Relaxed structures from a DFT study of Mn at the coincidence interface of Mo(110) with N-terminated TiN(111)

They can include metastable forms and reference structures, such as a clean host or a free molecule. Learned potentials proposed many of the starting structures, and made any amorphous part.

A slab (MnMo82N52Ti39, net moment 3.2 μB), relaxed in r2SCAN with the first 40 atoms held:
174
Lattice="7.2762 2.5725 0 -1.819 12.8626 0 0 0 32.88" pbc="T T F"
Ti 1.447 0.794 12.41
Ti 2.827 3.326 12.444
Ti 5.783 3.336 12.438
Ti 1.125 11.125 12.406
Ti 4.052 11.103 12.439
Ti 2.544 13.684 12.387
Ti 5.472 13.695 12.376
Ti -0.108 3.313 12.483
Ti 4.223 5.902 12.506
Ti -0.28 8.522 12.495
Ti 5.615 8.504 12.55
Ti 1.272 5.947 12.568
Ti 2.655 8.497 12.605
N 1.364 2.379 13.618
N 4.292 2.438 13.577
N 1.12 12.862 13.637
N 5.439 15.36 13.578
N 2.763 4.922 13.72
N 5.657 4.893 13.733
N -0.326 10.363 13.742
N 4.077 12.933 13.737
N -0.099 4.889 13.768
N 4.308 7.502 13.803
N 2.532 10.395 13.789
N 5.403 10.395 13.829
N 1.118 7.726 13.937
Mo 1.327 3.854 15.044
Mo 4.039 3.883 15.068
Mo 5.771 6.43 15.09
Mo 2.882 6.502 15.072
Mo 1.113 11.383 15.127
Mo 5.624 13.909 15.115
Mo 2.06 1.147 15.241
Mo 6.667 3.719 15.226
Mo -0.511 8.806 15.199
Mo 3.935 11.397 15.161
Mo 2.918 13.994 15.183
Mo 0.17 6.25 15.302
Mo 4.79 8.903 15.285
Mo 2.164 9.014 15.379
N 1.362 2.516 6.519
N 4.303 2.509 6.506
N 5.698 5.095 6.538
N -0.303 10.194 6.532
N 1.09 12.778 6.503
N 4.032 12.771 6.514
N 5.424 15.36 6.5
N -0.177 5.085 6.577
N 2.76 5.092 6.557
N 1.23 7.635 6.587
N 4.164 7.645 6.587
N 2.635 10.193 6.555
N 5.572 10.198 6.574
Ti -0.105 1.63 7.283
Ti 2.834 1.625 7.273
Ti 1.299 4.21 7.33
Ti 4.235 4.208 7.303
Ti -0.384 11.911 7.28
Ti 2.556 11.912 7.297
Ti 5.498 11.915 7.321
Ti 3.952 14.485 7.273
Ti -0.235 6.782 7.385
Ti 2.702 6.784 7.378
Ti 5.639 6.787 7.36
Ti 1.163 9.346 7.35
Ti 4.104 9.35 7.371
N 1.431 0.798 8.807
N 2.82 3.379 8.849
N 5.766 3.375 8.822
N 1.158 11.055 8.844
N 2.554 13.647 8.806
N 5.497 13.635 8.82
N -0.118 3.372 8.876
N 1.287 5.933 8.916
N 4.218 5.938 8.901
N -0.246 8.485 8.898
N 2.691 8.492 8.92
N 5.624 8.498 8.921
N 4.093 11.053 8.873
Ti 1.373 2.463 9.946
Ti 5.439 15.339 9.949
Ti 4.321 2.474 9.95
Ti 5.706 5.05 9.969
Ti 2.761 5.055 10.002
Ti -0.304 10.202 9.984
Ti 2.642 10.196 10.018
Ti 5.59 10.205 10.05
Ti 1.106 12.769 9.954
Ti 4.034 12.773 9.964
Ti -0.167 5.067 10.06
Ti 1.248 7.634 10.095
Ti 4.177 7.643 10.089
N -0.066 1.634 11.197
N 2.874 1.64 11.173
N 4.272 4.204 11.226
N -0.345 11.934 11.176
N 2.589 11.936 11.207
N 5.525 11.936 11.242
N 3.993 14.505 11.169
N 1.329 4.204 11.273
N -0.211 6.778 11.333
N 2.728 6.773 11.337
N 5.669 6.769 11.3
N 1.194 9.359 11.295
N 4.12 9.353 11.329
Mo 2.98 2.506 17.343
Mo 5.731 2.488 17.342
Mo 0.26 2.511 17.373
Mo 2.101 5.074 17.384
Mo 4.808 5.09 17.381
Mo -0.623 12.753 17.378
Mo 2.093 12.76 17.408
Mo 4.812 12.762 17.421
Mo -0.647 5.048 17.471
Mo 1.179 7.626 17.495
Mo 3.91 7.618 17.477
Mo 0.249 10.21 17.451
Mo 2.995 10.23 17.518
Mo 5.719 10.217 17.492
Mo 2.086 1.209 19.614
Mo 1.198 3.765 19.641
Mo 3.925 3.77 19.622
Mo 6.645 3.772 19.618
Mo 5.738 6.335 19.648
Mo 2.975 14.069 19.642
Mo 0.275 6.336 19.676
Mo 3.007 6.337 19.662
Mo -0.661 8.92 19.675
Mo 2.07 8.923 19.689
Mo 4.812 8.919 19.698
Mo -1.577 11.499 19.66
Mo 1.146 11.503 19.677
Mo 3.884 11.506 19.68
Mo 0.273 2.479 21.866
Mo 2.99 2.48 21.883
Mo 5.706 2.484 21.889
Mo -0.633 5.054 21.873
Mo 2.098 5.053 21.864
Mo 4.821 5.051 21.863
Mo 1.175 7.639 21.895
Mo 3.912 7.631 21.879
Mo 0.265 10.227 21.907
Mo 2.993 10.217 21.897
Mo 5.728 10.216 21.888
Mo -0.658 12.786 21.89
Mo 2.069 12.796 21.889
Mo 4.803 12.788 21.884
Mo 2.102 1.182 24.134
Mo 1.169 3.771 24.103
Mo 3.887 3.774 24.112
Mo 6.614 3.783 24.111
Mo 0.287 6.34 24.114
Mo 3.003 6.346 24.115
Mo 5.726 6.351 24.115
Mo 2.098 8.917 24.121
Mo 4.832 8.924 24.117
Mo -1.564 11.507 24.115
Mo 1.174 11.501 24.149
Mo 3.866 11.497 24.106
Mo -0.659 8.948 24.154
Mo 3.006 14.051 24.156
Mo 0.308 2.519 26.231
Mo 2.967 2.561 26.21
Mo 5.722 2.614 26.198
Mo -0.63 5.045 26.249
Mo 4.844 5.103 26.241
Mo 1.168 7.608 26.242
Mo 3.877 7.664 26.244
Mo 5.745 10.147 26.226
Mo 0.3 10.161 26.197
Mo 3.018 10.16 26.198
Mo -0.742 12.721 26.185
Mo 2.119 5.054 26.25
Mn 4.767 12.787 26.361

A slab (MnMo83N52Ti39, net moment 4.9 μB), relaxed in r2SCAN with the first 40 atoms held:
175
Lattice="7.2762 2.5725 0 -1.819 12.8626 0 0 0 32.88" pbc="T T F"
Ti 1.447 0.794 12.41
Ti 2.827 3.326 12.444
Ti 5.783 3.336 12.438
Ti 1.125 11.125 12.406
Ti 4.052 11.103 12.439
Ti 2.544 13.684 12.387
Ti 5.472 13.695 12.376
Ti -0.108 3.313 12.483
Ti 4.223 5.902 12.506
Ti -0.28 8.522 12.495
Ti 5.615 8.504 12.55
Ti 1.272 5.947 12.568
Ti 2.655 8.497 12.605
N 1.364 2.379 13.618
N 4.292 2.438 13.577
N 1.12 12.862 13.637
N 5.439 15.36 13.578
N 2.763 4.922 13.72
N 5.657 4.893 13.733
N -0.326 10.363 13.742
N 4.077 12.933 13.737
N -0.099 4.889 13.768
N 4.308 7.502 13.803
N 2.532 10.395 13.789
N 5.403 10.395 13.829
N 1.118 7.726 13.937
Mo 1.327 3.854 15.044
Mo 4.039 3.883 15.068
Mo 5.771 6.43 15.09
Mo 2.882 6.502 15.072
Mo 1.113 11.383 15.127
Mo 5.624 13.909 15.115
Mo 2.06 1.147 15.241
Mo 6.667 3.719 15.226
Mo -0.511 8.806 15.199
Mo 3.935 11.397 15.161
Mo 2.918 13.994 15.183
Mo 0.17 6.25 15.302
Mo 4.79 8.903 15.285
Mo 2.164 9.014 15.379
Mn 4.12 9.328 5.271
N 1.371 2.516 6.516
N 4.313 2.504 6.505
N 2.764 5.103 6.547
N 5.702 5.103 6.528
N 2.721 10.135 6.532
N 5.506 10.148 6.536
N -0.291 10.171 6.52
N 1.11 12.76 6.497
N 4.043 12.75 6.505
N 5.435 15.352 6.498
N -0.181 5.088 6.563
N 1.231 7.63 6.565
N 4.162 7.731 6.553
Ti -0.098 1.624 7.293
Ti 2.842 1.618 7.285
Ti 1.306 4.202 7.343
Ti 4.241 4.202 7.315
Ti -0.377 11.905 7.293
Ti 2.565 11.905 7.305
Ti 5.503 11.91 7.327
Ti 3.958 14.482 7.289
Ti -0.229 6.771 7.387
Ti 2.702 6.775 7.38
Ti 5.645 6.777 7.359
Ti 1.167 9.336 7.359
Ti 4.121 9.335 7.789
N 1.434 0.791 8.787
N 2.819 3.378 8.825
N 5.766 3.37 8.8
N 1.17 11.046 8.823
N 2.557 13.636 8.786
N 5.502 13.626 8.799
N -0.122 3.375 8.852
N 1.289 5.939 8.889
N 4.217 5.949 8.877
N -0.245 8.484 8.871
N 2.683 8.485 8.924
N 5.63 8.5 8.914
N 4.098 11.057 8.879
Ti 1.369 2.469 9.958
Ti 4.319 2.477 9.958
Ti 5.705 5.047 9.975
Ti 2.759 5.053 10.005
Ti -0.304 10.207 9.986
Ti 1.103 12.774 9.956
Ti 4.035 12.765 9.977
Ti 5.439 15.343 9.953
Ti -0.175 5.074 10.066
Ti 1.26 7.64 10.102
Ti 2.616 10.214 10.093
Ti 5.621 10.219 10.12
Ti 4.18 7.616 10.153
N -0.068 1.631 11.192
N 2.873 1.64 11.17
N 4.27 4.202 11.221
N -0.346 11.935 11.173
N 2.586 11.947 11.217
N 3.993 14.509 11.169
N 1.33 4.2 11.269
N -0.203 6.775 11.346
N 2.723 6.766 11.346
N 5.679 6.763 11.308
N 1.185 9.357 11.307
N 5.529 11.945 11.252
N 4.121 9.353 11.351
Mo 2.981 2.508 17.338
Mo 5.728 2.49 17.34
Mo 0.258 2.513 17.375
Mo 2.099 5.075 17.388
Mo 4.807 5.093 17.384
Mo -0.624 12.757 17.374
Mo 2.094 12.764 17.406
Mo 4.815 12.763 17.417
Mo -0.646 5.05 17.469
Mo 1.176 7.624 17.494
Mo 3.908 7.62 17.484
Mo 0.255 10.209 17.453
Mo 3 10.231 17.519
Mo 5.719 10.217 17.493
Mo 2.083 1.209 19.626
Mo 1.201 3.774 19.638
Mo 3.923 3.777 19.626
Mo 6.642 3.78 19.619
Mo 2.977 14.073 19.646
Mo 0.275 6.34 19.682
Mo 3.008 6.343 19.664
Mo 5.74 6.339 19.655
Mo -0.659 8.919 19.677
Mo 2.079 8.923 19.694
Mo 4.817 8.914 19.697
Mo -1.58 11.504 19.652
Mo 1.145 11.502 19.662
Mo 3.882 11.505 19.679
Mo 0.261 2.488 21.862
Mo 2.983 2.492 21.876
Mo 5.709 2.486 21.882
Mo -0.637 5.059 21.89
Mo 2.093 5.05 21.887
Mo 4.814 5.059 21.865
Mo 1.181 7.633 21.895
Mo 3.91 7.632 21.897
Mo 0.267 10.222 21.883
Mo 2.995 10.213 21.888
Mo 5.723 10.221 21.902
Mo -0.652 12.791 21.865
Mo 2.085 12.808 21.882
Mo 4.815 12.795 21.886
Mo 2.105 1.192 24.103
Mo 1.193 3.782 24.11
Mo 3.938 3.768 24.126
Mo 6.641 3.795 24.051
Mo 0.269 6.351 24.139
Mo 3.004 6.351 24.139
Mo 5.745 6.351 24.149
Mo -0.661 8.922 24.116
Mo 4.809 8.921 24.144
Mo -1.578 11.529 24.12
Mo 1.16 11.49 24.061
Mo 3.866 11.516 24.133
Mo 2.992 14.074 24.146
Mo 2.066 8.925 24.155
Mo 0.358 2.441 26.23
Mo 3.068 2.578 26.188
Mo 2.114 5.07 26.234
Mo 4.878 5.057 26.211
Mo 2.93 10.222 26.214
Mo 5.695 10.207 26.235
Mo 0.169 10.261 26.235
Mo 4.743 12.69 26.2
Mo -0.632 5.055 26.26
Mo 1.171 7.648 26.258
Mo 3.909 7.637 26.258
Mo 0.598 12.761 26.401
Mo 5.363 15.383 26.405

A slab (MnMo82N52Ti39, net moment 2.9 μB), relaxed in r2SCAN with the first 40 atoms held:
174
Lattice="7.2762 2.5725 0 -1.819 12.8626 0 0 0 32.88" pbc="T T F"
Ti 1.447 0.794 12.41
Ti 2.827 3.326 12.444
Ti 5.783 3.336 12.438
Ti 1.125 11.125 12.406
Ti 4.052 11.103 12.439
Ti 2.544 13.684 12.387
Ti 5.472 13.695 12.376
Ti -0.108 3.313 12.483
Ti 4.223 5.902 12.506
Ti -0.28 8.522 12.495
Ti 5.615 8.504 12.55
Ti 1.272 5.947 12.568
Ti 2.655 8.497 12.605
N 1.364 2.379 13.618
N 4.292 2.438 13.577
N 1.12 12.862 13.637
N 5.439 15.36 13.578
N 2.763 4.922 13.72
N 5.657 4.893 13.733
N -0.326 10.363 13.742
N 4.077 12.933 13.737
N -0.099 4.889 13.768
N 4.308 7.502 13.803
N 2.532 10.395 13.789
N 5.403 10.395 13.829
N 1.118 7.726 13.937
Mo 1.327 3.854 15.044
Mo 4.039 3.883 15.068
Mo 5.771 6.43 15.09
Mo 2.882 6.502 15.072
Mo 1.113 11.383 15.127
Mo 5.624 13.909 15.115
Mo 2.06 1.147 15.241
Mo 6.667 3.719 15.226
Mo -0.511 8.806 15.199
Mo 3.935 11.397 15.161
Mo 2.918 13.994 15.183
Mo 0.17 6.25 15.302
Mo 4.79 8.903 15.285
Mo 2.164 9.014 15.379
N 1.363 2.517 6.519
N 4.303 2.508 6.507
N 5.699 5.094 6.539
N -0.302 10.194 6.533
N 1.09 12.778 6.503
N 4.033 12.771 6.515
N 5.425 15.36 6.5
N -0.176 5.085 6.577
N 2.761 5.092 6.558
N 1.231 7.635 6.588
N 4.165 7.645 6.587
N 2.636 10.193 6.556
N 5.573 10.198 6.574
Ti -0.104 1.63 7.283
Ti 2.834 1.625 7.274
Ti 1.299 4.21 7.331
Ti 4.235 4.208 7.304
Ti -0.384 11.912 7.28
Ti 2.557 11.912 7.298
Ti 5.499 11.915 7.321
Ti 3.953 14.485 7.274
Ti -0.234 6.782 7.385
Ti 2.703 6.784 7.379
Ti 5.639 6.787 7.36
Ti 1.163 9.346 7.35
Ti 4.104 9.35 7.372
N 1.431 0.797 8.807
N 2.82 3.378 8.849
N 5.766 3.375 8.823
N 1.159 11.055 8.845
N 2.554 13.647 8.806
N 5.497 13.635 8.82
N -0.118 3.372 8.877
N 1.287 5.933 8.917
N 4.218 5.938 8.901
N -0.246 8.485 8.899
N 2.691 8.492 8.92
N 5.625 8.498 8.921
N 4.093 11.053 8.874
Ti 1.372 2.464 9.946
Ti 5.439 15.339 9.949
Ti 4.321 2.474 9.951
Ti 5.706 5.049 9.969
Ti 2.761 5.055 10.002
Ti -0.304 10.201 9.984
Ti 2.642 10.196 10.017
Ti 5.59 10.205 10.05
Ti 1.106 12.769 9.954
Ti 4.034 12.773 9.965
Ti -0.167 5.066 10.06
Ti 1.248 7.634 10.095
Ti 4.177 7.643 10.089
N -0.066 1.633 11.197
N 2.874 1.64 11.174
N 4.272 4.204 11.227
N -0.345 11.934 11.176
N 2.589 11.936 11.207
N 5.526 11.935 11.243
N 3.993 14.505 11.169
N 1.328 4.203 11.272
N -0.212 6.778 11.333
N 2.729 6.773 11.337
N 5.67 6.769 11.3
N 1.194 9.359 11.295
N 4.12 9.353 11.33
Mo 2.982 2.507 17.338
Mo 5.731 2.488 17.344
Mo 0.259 2.509 17.378
Mo 2.101 5.075 17.388
Mo 4.81 5.092 17.378
Mo -0.622 12.752 17.377
Mo 2.094 12.761 17.41
Mo 4.814 12.76 17.417
Mo -0.642 5.046 17.467
Mo 1.179 7.624 17.493
Mo 3.911 7.621 17.482
Mo 0.251 10.207 17.454
Mo 2.995 10.23 17.517
Mo 5.72 10.217 17.492
Mo 2.086 1.202 19.622
Mo 1.198 3.763 19.637
Mo 3.925 3.768 19.625
Mo 6.643 3.773 19.612
Mo 2.978 14.068 19.637
Mo 0.273 6.339 19.68
Mo 3.007 6.334 19.661
Mo 5.738 6.333 19.652
Mo -0.658 8.919 19.679
Mo 2.074 8.926 19.696
Mo 4.814 8.91 19.689
Mo -1.575 11.5 19.657
Mo 1.148 11.499 19.674
Mo 3.887 11.502 19.681
Mo 0.273 2.477 21.863
Mo 2.993 2.484 21.872
Mo 5.718 2.482 21.893
Mo 4.823 5.049 21.865
Mo -0.631 5.052 21.875
Mo 2.1 5.051 21.868
Mo 1.184 7.631 21.894
Mo 3.91 7.635 21.889
Mo 0.268 10.23 21.906
Mo 2.995 10.206 21.892
Mo 5.727 10.215 21.896
Mo -0.659 12.787 21.875
Mo 2.072 12.787 21.89
Mo 4.801 12.788 21.886
Mo 2.099 1.186 24.125
Mo 1.175 3.767 24.104
Mo 3.896 3.77 24.121
Mo 6.621 3.773 24.1
Mo 0.286 6.332 24.123
Mo 3.007 6.342 24.115
Mo 5.725 6.348 24.119
Mo -0.662 8.898 24.095
Mo 4.826 8.914 24.111
Mo 1.183 11.511 24.113
Mo 3.869 11.513 24.138
Mo 2.991 14.062 24.125
Mo 2.068 8.936 24.16
Mo -1.535 11.466 24.163
Mo 0.295 2.513 26.238
Mo 2.974 2.538 26.204
Mo 5.776 2.537 26.209
Mo -0.643 5.059 26.237
Mo 4.843 5.07 26.241
Mo 1.19 7.563 26.236
Mo 3.099 10.119 26.229
Mo 5.74 10.225 26.218
Mo -0.729 12.842 26.202
Mo 4.739 12.779 26.177
Mo 2.126 5.035 26.254
Mo 3.882 7.665 26.26
Mn 0.212 10.146 26.304

A slab (MnMo83N52Ti39, net moment 3.7 μB), relaxed in r2SCAN with the first 40 atoms held:
175
Lattice="7.2762 2.5725 0 -1.819 12.8626 0 0 0 32.88" pbc="T T F"
Ti 1.447 0.794 12.41
Ti 2.827 3.326 12.444
Ti 5.783 3.336 12.438
Ti 1.125 11.125 12.406
Ti 4.052 11.103 12.439
Ti 2.544 13.684 12.387
Ti 5.472 13.695 12.376
Ti -0.108 3.313 12.483
Ti 4.223 5.902 12.506
Ti -0.28 8.522 12.495
Ti 5.615 8.504 12.55
Ti 1.272 5.947 12.568
Ti 2.655 8.497 12.605
N 1.364 2.379 13.618
N 4.292 2.438 13.577
N 1.12 12.862 13.637
N 5.439 15.36 13.578
N 2.763 4.922 13.72
N 5.657 4.893 13.733
N -0.326 10.363 13.742
N 4.077 12.933 13.737
N -0.099 4.889 13.768
N 4.308 7.502 13.803
N 2.532 10.395 13.789
N 5.403 10.395 13.829
N 1.118 7.726 13.937
Mo 1.327 3.854 15.044
Mo 4.039 3.883 15.068
Mo 5.771 6.43 15.09
Mo 2.882 6.502 15.072
Mo 1.113 11.383 15.127
Mo 5.624 13.909 15.115
Mo 2.06 1.147 15.241
Mo 6.667 3.719 15.226
Mo -0.511 8.806 15.199
Mo 3.935 11.397 15.161
Mo 2.918 13.994 15.183
Mo 0.17 6.25 15.302
Mo 4.79 8.903 15.285
Mo 2.164 9.014 15.379
N 1.363 2.516 6.519
N 4.303 2.508 6.507
N 5.698 5.094 6.539
N -0.303 10.194 6.533
N 1.09 12.778 6.503
N 4.032 12.771 6.515
N 5.425 15.36 6.5
N -0.176 5.085 6.577
N 2.76 5.092 6.558
N 1.231 7.635 6.588
N 4.165 7.645 6.587
N 2.636 10.193 6.556
N 5.572 10.198 6.574
Ti -0.105 1.63 7.283
Ti 2.834 1.625 7.274
Ti 1.299 4.21 7.331
Ti 4.235 4.208 7.304
Ti -0.384 11.911 7.28
Ti 2.557 11.912 7.297
Ti 5.498 11.915 7.322
Ti 3.953 14.485 7.274
Ti -0.235 6.781 7.385
Ti 2.702 6.784 7.379
Ti 5.639 6.787 7.36
Ti 1.163 9.346 7.35
Ti 4.104 9.349 7.372
N 1.431 0.797 8.808
N 2.82 3.378 8.849
N 5.766 3.375 8.823
N 1.159 11.055 8.845
N 2.554 13.647 8.806
N 5.497 13.635 8.82
N -0.118 3.372 8.877
N 1.287 5.933 8.917
N 4.218 5.938 8.901
N -0.246 8.485 8.899
N 2.691 8.492 8.92
N 5.625 8.498 8.921
N 4.093 11.053 8.874
Ti 1.372 2.464 9.946
Ti 5.439 15.339 9.95
Ti 4.321 2.475 9.951
Ti 5.705 5.049 9.969
Ti 2.761 5.056 10.002
Ti -0.304 10.201 9.984
Ti 2.642 10.196 10.017
Ti 5.59 10.205 10.05
Ti 1.106 12.769 9.954
Ti 4.034 12.773 9.965
Ti -0.167 5.067 10.06
Ti 1.248 7.635 10.095
Ti 4.177 7.643 10.089
N -0.066 1.634 11.197
N 2.874 1.64 11.174
N 4.272 4.204 11.227
N -0.345 11.934 11.176
N 2.589 11.936 11.207
N 5.525 11.936 11.243
N 3.993 14.505 11.169
N 1.329 4.204 11.272
N -0.211 6.778 11.333
N 2.729 6.773 11.337
N 5.67 6.769 11.3
N 1.194 9.359 11.295
N 4.12 9.353 11.33
Mo 2.981 2.509 17.34
Mo 5.73 2.491 17.343
Mo 0.259 2.512 17.378
Mo 2.1 5.075 17.389
Mo 4.809 5.093 17.382
Mo -0.623 12.754 17.377
Mo 2.093 12.762 17.41
Mo 4.813 12.762 17.419
Mo -0.646 5.049 17.472
Mo 1.179 7.625 17.497
Mo 3.91 7.62 17.483
Mo 0.25 10.208 17.453
Mo 2.997 10.229 17.517
Mo 5.719 10.216 17.493
Mo 2.083 1.208 19.622
Mo 1.199 3.77 19.642
Mo 3.924 3.773 19.626
Mo 6.644 3.779 19.616
Mo 2.977 14.072 19.64
Mo 0.276 6.338 19.682
Mo 3.008 6.339 19.668
Mo 5.738 6.337 19.656
Mo -0.661 8.919 19.676
Mo 2.072 8.925 19.695
Mo 4.812 8.915 19.699
Mo -1.578 11.502 19.656
Mo 1.147 11.502 19.669
Mo 3.885 11.505 19.676
Mo 0.269 2.482 21.873
Mo 2.994 2.492 21.876
Mo 5.713 2.49 21.887
Mo -0.634 5.056 21.886
Mo 2.098 5.053 21.881
Mo 4.822 5.056 21.875
Mo 1.177 7.633 21.896
Mo 3.907 7.632 21.892
Mo 0.263 10.226 21.901
Mo 2.987 10.215 21.897
Mo 5.725 10.217 21.896
Mo -0.653 12.792 21.879
Mo 2.074 12.796 21.881
Mo 4.803 12.79 21.884
Mo 2.12 1.204 24.104
Mo 1.179 3.773 24.115
Mo 3.913 3.771 24.136
Mo 6.632 3.788 24.106
Mo 0.275 6.341 24.132
Mo 2.999 6.346 24.137
Mo 5.723 6.354 24.129
Mo -0.649 8.916 24.117
Mo 2.074 8.929 24.146
Mo 4.814 8.924 24.124
Mo -1.558 11.501 24.12
Mo 1.167 11.502 24.135
Mo 3.859 11.506 24.114
Mo 2.993 14.069 24.125
Mo 0.283 2.496 26.238
Mo 2.99 2.531 26.215
Mo -0.637 5.063 26.248
Mo 3 10.174 26.22
Mo 5.708 10.212 26.24
Mo -0.653 12.795 26.218
Mo 4.812 12.771 26.22
Mo 5.785 2.512 26.255
Mo 2.123 5.042 26.254
Mo 4.846 5.074 26.257
Mo 1.15 7.632 26.257
Mo 3.879 7.66 26.255
Mo 0.2 10.198 26.259
Mn -1.562 11.501 28.305

A slab (MnMo83N52Ti39, net moment 4.9 μB), relaxed in r2SCAN with the first 40 atoms held:
175
Lattice="7.2762 2.5725 0 -1.819 12.8626 0 0 0 32.88" pbc="T T F"
Ti 1.447 0.794 12.41
Ti 2.827 3.326 12.444
Ti 5.783 3.336 12.438
Ti 1.125 11.125 12.406
Ti 4.052 11.103 12.439
Ti 2.544 13.684 12.387
Ti 5.472 13.695 12.376
Ti -0.108 3.313 12.483
Ti 4.223 5.902 12.506
Ti -0.28 8.522 12.495
Ti 5.615 8.504 12.55
Ti 1.272 5.947 12.568
Ti 2.655 8.497 12.605
N 1.364 2.379 13.618
N 4.292 2.438 13.577
N 1.12 12.862 13.637
N 5.439 15.36 13.578
N 2.763 4.922 13.72
N 5.657 4.893 13.733
N -0.326 10.363 13.742
N 4.077 12.933 13.737
N -0.099 4.889 13.768
N 4.308 7.502 13.803
N 2.532 10.395 13.789
N 5.403 10.395 13.829
N 1.118 7.726 13.937
Mo 1.327 3.854 15.044
Mo 4.039 3.883 15.068
Mo 5.771 6.43 15.09
Mo 2.882 6.502 15.072
Mo 1.113 11.383 15.127
Mo 5.624 13.909 15.115
Mo 2.06 1.147 15.241
Mo 6.667 3.719 15.226
Mo -0.511 8.806 15.199
Mo 3.935 11.397 15.161
Mo 2.918 13.994 15.183
Mo 0.17 6.25 15.302
Mo 4.79 8.903 15.285
Mo 2.164 9.014 15.379
Mn 1.16 11.023 5.321
N 1.379 2.499 6.509
N 4.306 2.486 6.495
N 5.702 5.088 6.535
N -0.241 10.22 6.494
N 2.583 10.232 6.503
N 1.115 12.691 6.456
N 4.044 12.759 6.543
N 5.451 15.346 6.526
N -0.172 5.081 6.571
N 2.766 5.087 6.552
N 1.232 7.65 6.61
N 4.162 7.657 6.576
N 5.57 10.209 6.56
Ti -0.107 1.642 7.309
Ti 2.837 1.613 7.265
Ti 1.306 4.202 7.341
Ti 4.236 4.199 7.315
Ti 5.525 11.909 7.34
Ti 3.951 14.496 7.312
Ti -0.238 6.759 7.404
Ti 2.715 6.767 7.399
Ti 5.641 6.781 7.368
Ti 4.109 9.347 7.362
Ti -0.428 11.947 7.429
Ti 1.181 9.273 7.5
Ti 2.63 11.939 7.461
N 1.447 0.781 8.783
N 2.822 3.364 8.82
N 5.766 3.365 8.804
N 4.093 11.062 8.844
N 2.557 13.641 8.787
N 5.511 13.631 8.812
N -0.117 3.361 8.851
N 1.284 5.929 8.898
N 4.213 5.938 8.877
N -0.25 8.496 8.876
N 2.687 8.506 8.89
N 5.619 8.505 8.887
N 1.168 11.056 8.876
Ti 1.371 2.461 9.957
Ti 4.32 2.479 9.961
Ti 2.755 5.048 10.01
Ti 5.699 5.054 9.984
Ti -0.294 10.207 10.028
Ti 1.113 12.773 9.995
Ti 4.056 12.789 10.003
Ti 5.436 15.356 9.982
Ti -0.17 5.062 10.063
Ti 1.246 7.621 10.12
Ti 4.169 7.644 10.092
Ti 2.648 10.199 10.056
Ti 5.59 10.206 10.061
N -0.068 1.637 11.199
N 2.874 1.645 11.178
N 4.269 4.204 11.224
N -0.345 11.939 11.189
N 2.596 11.939 11.22
N 3.991 14.51 11.177
N 1.325 4.202 11.268
N -0.215 6.775 11.334
N 2.73 6.768 11.335
N 5.667 6.769 11.295
N 1.198 9.356 11.304
N 4.122 9.351 11.332
N 5.53 11.932 11.252
Mo 2.983 2.509 17.337
Mo 5.731 2.491 17.34
Mo 0.261 2.514 17.374
Mo 2.102 5.077 17.389
Mo 4.81 5.094 17.383
Mo -0.621 12.758 17.374
Mo 2.097 12.765 17.407
Mo 4.818 12.765 17.417
Mo -0.643 5.051 17.469
Mo 1.179 7.626 17.495
Mo 3.911 7.622 17.484
Mo 0.257 10.21 17.453
Mo 3.003 10.232 17.519
Mo 5.722 10.218 17.492
Mo 2.088 1.212 19.626
Mo 1.206 3.777 19.638
Mo 3.928 3.78 19.625
Mo 6.647 3.783 19.618
Mo 2.982 14.076 19.646
Mo 0.28 6.343 19.682
Mo 3.013 6.347 19.664
Mo 5.745 6.342 19.655
Mo -0.654 8.922 19.677
Mo 2.084 8.927 19.695
Mo 4.822 8.917 19.697
Mo -1.575 11.507 19.652
Mo 1.15 11.505 19.662
Mo 3.887 11.508 19.678
Mo 0.268 2.493 21.862
Mo 2.99 2.497 21.877
Mo 5.716 2.491 21.882
Mo -0.63 5.064 21.89
Mo 2.1 5.055 21.887
Mo 4.821 5.064 21.865
Mo 1.188 7.638 21.895
Mo 3.917 7.637 21.897
Mo 0.274 10.227 21.883
Mo 3.002 10.217 21.888
Mo 5.73 10.225 21.902
Mo -0.646 12.796 21.865
Mo 2.092 12.813 21.881
Mo 4.822 12.8 21.886
Mo 2.113 1.197 24.103
Mo 1.201 3.788 24.11
Mo 3.947 3.773 24.126
Mo 6.649 3.801 24.051
Mo 0.278 6.356 24.139
Mo 3.012 6.356 24.139
Mo 5.754 6.356 24.149
Mo -0.652 8.927 24.116
Mo 4.817 8.926 24.144
Mo -1.569 11.534 24.12
Mo 1.168 11.496 24.061
Mo 3.874 11.521 24.133
Mo 3 14.079 24.146
Mo 2.075 8.931 24.155
Mo 0.367 2.446 26.23
Mo 3.077 2.584 26.188
Mo 2.123 5.075 26.235
Mo 4.888 5.063 26.211
Mo 2.938 10.228 26.214
Mo 5.705 10.213 26.235
Mo 0.178 10.267 26.235
Mo 4.752 12.695 26.2
Mo -0.623 5.061 26.26
Mo 3.918 7.643 26.258
Mo 1.18 7.653 26.258
Mo 0.608 12.766 26.401
Mo 5.374 15.389 26.406
